CHGNet 0.3.0 (machine-learned potential) predicts that CaCoNiP2 in I-4m2 (+2.4% uniaxial strain along [001]) has an E$_{strain}$ of 1.304 meV atom⁻¹ and a uniaxial tensile stress (negative in compression) of 1.278 GPa.

PET-OMat-S (machine-learned potential) gives tetragonal SrTiO3 in I4/mcm (-0.75% biaxial strain in the (001) plane) an E$_{strain}$ of 1.313 meV atom⁻¹ and an avg. in-plane stress (+ = tension) of -2.317 GPa.

PET-OMat-S (machine-learned potential) gives Fe2Co2PtNi in Amm2 (+2.4% biaxial strain in the (010) plane) an E$_{strain}$ of 7.994 meV atom⁻¹ and an avg. in-plane stress (+ = tension) of 4.106 GPa.

r2SCAN meta-GGA gives Ti3InN in Pm-3m (+2.25% uniaxial strain along [110]) an E$_{strain}$ of -1.382 meV atom⁻¹ and a uniaxial tensile stress (negative in compression) of 0.615 GPa.

MACE-MPA-0 (machine-learned potential) predicts that Ti$_{4}$CN$_{3}$ in Pmmm (+4.5% equibiaxial strain in (001)) has an E$_{strain}$ of 65.93 meV atom⁻¹ and an avg. in-plane stress (+ = tension) of 22.24 GPa.

CHGNet 0.3.0 (machine-learned potential) predicts that ordered W$_{0.5}$Mo$_{0.5}$ in Cmmm ((100)-plane biaxial strain: +2.4%, cell clamped out of plane) has an E$_{strain}$ of 34.56 meV atom⁻¹ and an avg. in-plane stress (+ = tension) of 12.93 GPa.

GFN1-xTB (tight binding) gives W3MoS8 in P-6m2 (+2.4% uniaxial strain along [0001], other dimensions held) an E$_{strain}$ of 2.249 meV atom⁻¹ and a uniaxial tensile stress (negative in compression) of 1.610 GPa.

rev-vdW-DF2 gives ordered GeSe$_{0.5}$Te$_{0.5}$ in P2$_{1}$/m (sheared by +1.2% between the [010] and [100] axes) an E$_{strain}$ of 0.605 meV atom⁻¹ and a τ of 0.629 GPa.

r2SCAN meta-GGA predicts that W3MoO12 in Pmm2 (+3% uniaxial strain along [010]) has an E$_{strain}$ of 8.862 meV atom⁻¹ and a uniaxial tensile stress (negative in compression) of 6.884 GPa.

PET-OMAD-S+D3(BJ) (machine-learned potential) gives ordered Ga$_{0.5}$Al$_{0.5}$Sb in R3m (-1% equibiaxial strain in (0001)) an E$_{strain}$ of 2.096 meV atom⁻¹ and an avg. in-plane stress (+ = tension) of -1.205 GPa.

PET-OMAD-S (machine-learned potential) gives TiGeSi2N4O2 in P1 (+2% uniaxial strain along [010]) an E$_{strain}$ of 2.325 meV atom⁻¹ and a uniaxial tensile stress (negative in compression) of 2.897 GPa.

PET-MAD-S 1.6 (machine-learned potential) predicts that LuOs3B2 in P6/mmm (-0.8% biaxial strain in the (10-10) plane) has an E$_{strain}$ of 1.747 meV atom⁻¹ and an avg. in-plane stress (+ = tension) of -2.620 GPa.

PW91 predicts that ordered Ga$_{0.5}$Al$_{0.5}$N in P3m1 (-1% equibiaxial strain in (0001)) (remark: doubtful: it includes the strain energy of another functional's geometry) has an E$_{strain}$ of 12.77 meV atom⁻¹.

DFT (PBE) predicts that wurtzite CuCl in P6$_{3}$mc (-1% equibiaxial strain in (0001)) has an E$_{strain}$ of 0.952 meV atom⁻¹ and an avg. in-plane stress (+ = tension) of -0.596 GPa.

PET-OMAD-S (machine-learned potential) gives orthorhombic NiGe (uniaxially strained by -1% along [010]) an E$_{strain}$ of 0.232 meV atom⁻¹ and a uniaxial tensile stress (negative in compression) of -0.572 GPa.

Stillinger-Weber (force field) predicts that HgZnS2 in Cm (-0.75% biaxial strain in the (010) plane) has an E$_{strain}$ of 0.967 meV atom⁻¹ and an avg. in-plane stress (+ = tension) of -0.913 GPa.

PET-OMat-S (machine-learned potential) gives InGa$_{2}$Al$_{3}$N$_{6}$ in Cm (sheared by +2.25% between the [010] and [100] axes) an E$_{strain}$ of 1.764 meV atom⁻¹ and a τ of 2.090 GPa.

PET-MAD-S 1.6 (machine-learned potential) gives In2Ga4PAs5 in Pm (+2.4% biaxial strain in the (001) plane) an E$_{strain}$ of 11.68 meV atom⁻¹ and an avg. in-plane stress (+ = tension) of 3.103 GPa.

MACE-MPA-0 (machine-learned potential) predicts that Co$_{2}$NiCu$_{2}$ in Imm2 (+1% equibiaxial strain in (010)) has an E$_{strain}$ of 1.633 meV atom⁻¹ and an avg. in-plane stress (+ = tension) of 2.245 GPa.

PET-OMAD-S (machine-learned potential) gives a sheet of Ga3TeS2 (+3% uniaxial strain in its plane, at right angles to a shortest lattice vector) an E$_{strain}$ of 5.407 meV atom⁻¹ and a uniaxial stress as force per unit width (positive for tension) of 1.845 N/m.

LAK predicts that α-GaN (+3% equibiaxial strain in (11$\bar{2}$0)) has an E$_{strain}$ of 22.91 meV atom⁻¹ and an avg. in-plane stress (+ = tension) of 11.11 GPa.

DFT (PBEsol) predicts that Al$_{3}$AsSb$_{2}$ in P3m1 (sheared by +1.5% between the [0001] and [1$\bar{1}$00] axes) has an E$_{strain}$ of 0.529 meV atom⁻¹ and a τ of 0.419 GPa.

DFT (PBEsol) predicts that ordered In$_{0.6}$Ga$_{0.4}$P$_{0.4}$As$_{0.6}$ in R3m (-0.5% equibiaxial strain in (0001)) has an E$_{strain}$ of 0.487 meV atom⁻¹ and an avg. in-plane stress (+ = tension) of -0.651 GPa.

DFT (PBE) predicts that HfTiO4 in I-4m2 (-1% uniaxial strain along [001]) has an E$_{strain}$ of 0.603 meV atom⁻¹ and a uniaxial tensile stress (negative in compression) of -1.291 GPa.

PET-OMat-S+D3(BJ) (machine-learned potential) predicts that MgZn7O8 in Cm (+3% uniaxial strain along [100], other dimensions held) has an E$_{strain}$ of 6.635 meV atom⁻¹ and a uniaxial tensile stress (negative in compression) of 5.742 GPa.

MACE-MPA-0 (machine-learned potential) gives LiCrS$_{2}$ in C2/m (uniaxially strained by -0.5% along [001]) an E$_{strain}$ of 0.126 meV atom⁻¹ and a uniaxial tensile stress (negative in compression) of -0.505 GPa.

DFT (PBE) predicts that a two-dimensional (2D) nanosheet of WSSe (biaxially strained in plane by -1%) has an E$_{strain}$ of 3.212 meV atom⁻¹ and an average in-plane stress σ$_{2D}$ (+ tensile, − compressive) of -1.637 N/m.

MACE-MPA-0+D3(BJ) (machine-learned potential) gives ordered CuGa$_{0.5}$Al$_{0.5}$O$_{2}$ in P$\bar{3}$m1 (-3% equibiaxial strain in (0001)) an E$_{strain}$ of 19.62 meV atom⁻¹ and an avg. in-plane stress (+ = tension) of -10.72 GPa.

MACE-MPA-0 (machine-learned potential) gives Li2TaNbO6 in C2 (-2.25% biaxial strain in the (001) plane) an E$_{strain}$ of 9.448 meV atom⁻¹ and an avg. in-plane stress (+ = tension) of -5.556 GPa.

DFT (PBEsol) gives ordered Ba$_{2}$Zr$_{0.5}$Ti$_{0.5}$SnO$_{6}$ in I4/mmm (+1% equibiaxial strain in (100)) an E$_{strain}$ of 2.608 meV atom⁻¹ and an avg. in-plane stress (+ = tension) of 3.166 GPa.

DFT (PBEsol) predicts that Mg4ZnO5 in R-3m (-1.5% uniaxial strain along [0001]) has an E$_{strain}$ of 2.170 meV atom⁻¹ and a uniaxial tensile stress (negative in compression) of -4.646 GPa.

PET-OMat-S (machine-learned potential) predicts that Sc$_{3}$In$_{2}$AlN$_{6}$ in C2/m ((001)-plane biaxial strain: +3%, cell clamped out of plane) has an E$_{strain}$ of 26.98 meV atom⁻¹ and an avg. in-plane stress (+ = tension) of 11.56 GPa.